bare TiN(100), surface Ti atom (bonded to 5 N, and to O and Mo of the adsorbate; 0.1 Å above the adsorbate-free surface's top heavy atom) beside the adsorbed product of the step MoO2Cl2 → MoO2Cl* + Cl*, coverage 0.86 per nm² by PBEsol ΔSCF on r2SCAN+rVV10 geometries (remark: its lab check passed, but had no case like this; its calibration, in a metal, may not carry over; the product may have lower forms) => Ti 2p3/2 BE (vs. E_F, one-point calibration to experiment) 454.80 eV
clean C54-TiSi₂(001), surface Ti atom (bonded to 2 H and 8 Si; level with the adsorbate-free surface's top heavy atom) beside intact adsorbed H2, coverage 0.64 per nm² by r2SCAN ΔSCF on r2SCAN+rVV10 geometries (remark: its lab check passed, but had no case like this; the thin slab distorts; the surface is metastable, as it has a lower form; its calibration, in a metal, may not carry over) => Ti 2p3/2 BE (vs. E_F, one-point calibration to experiment) 453.72 eV